DFT results

Within r²SCAN, LaScGa2Al2 [No. 164] (remark: metallic, and in good metals electrons carry most of the heat) is found to have a K/G of 1.39, a longitudinal sound velocity v_L of 5.49 km s⁻¹, a shear sound velocity of 3.33 km s⁻¹, a Debye-averaged speed of sound of 3.68 km s⁻¹, a Θ_D of 399 K and a minimum lattice thermal conductivity of 0.90 W/(m·K). Within r²SCAN, Bi2Al4O9 [No. 55] is found to have a K/G of 1.55, a longitudinal sound velocity v_L of 6.05 km s⁻¹, a shear sound velocity of 3.56 km s⁻¹, a Debye-averaged speed of sound of 3.95 km s⁻¹, a Θ_D of 514 K and a minimum lattice thermal conductivity of 1.4 W/(m·K). SrGeV2O8 [No. 12] was studied in r²SCAN, where its K/G equals 1.64, its longitudinal sound velocity v_L equals 5.55 km s⁻¹, its shear sound velocity equals 3.22 km s⁻¹, its Debye-averaged speed of sound equals 3.57 km s⁻¹, its Θ_D equals 444 K and its minimum lattice thermal conductivity equals 1.2 W/(m·K). SrMg2Pt3 [P6/mmm] was studied in r²SCAN (remark: metallic, and in good metals electrons carry most of the heat), where its K/G equals 2.07, its longitudinal sound velocity v_L equals 4.08 km s⁻¹, its shear sound velocity equals 2.21 km s⁻¹, its Debye-averaged speed of sound equals 2.47 km s⁻¹, its Θ_D equals 274 K and its minimum lattice thermal conductivity equals 0.66 W/(m·K).